First-principles data

Compound	Case	Theory	Remark	Result
amorphous indium gallium zinc oxide with an atomic ratio of In:Ga:Zn = 1:1:2	interstitial H (charge 0; as H on metal; nearest metals Zn at 1.7 Å, Ga at 2.0 Å, Zn at 2.3 Å, Ga at 2.5 Å and Ga at 3.4 Å)	HSE06	not checked against measurements; a learned potential made the glass; the structure isn't a minimum in HSE06	½[ε(q+1/q) − ε(q/q−1)], positive if this form is never stable, counting only the hydride at -1 2.21 eV
amorphous form of Ga$_{2}$O$_{3}$	O vacancy holding one H (charge 0; as H on metal; the missing O was bonded to 4 Ga; nearest metals Ga at 1.7 Å, Ga at 2.2 Å, Ga at 2.2 Å, Ga at 2.3 Å and Ga at 3.4 Å)	HSE06	not checked against measurements; a learned potential made the glass	energy with respect to the mean of the two adjacent charge states (positive means this state is never stable) 0.88 eV
amorphous indium gallium zinc oxide with an atomic ratio of In:Ga:Zn = 4:2:3	interstitial H (charge 0; as H on metal; nearest metals In at 2.0 Å, In at 2.2 Å, Ga at 2.3 Å, In at 2.5 Å and In at 3.3 Å)	HSE06	not checked against measurements; a learned potential made the glass	½[ε(q+1/q) − ε(q/q−1)], positive if this form is never stable, counting only the hydride at -1 2.13 eV